Simulation summary

Within GFN1-xTB (tight binding), In6NP5 (space group Pmm2) is found to have a lowest ω_opt(Γ) (< 0 if imaginary) of 42.68 cm-1.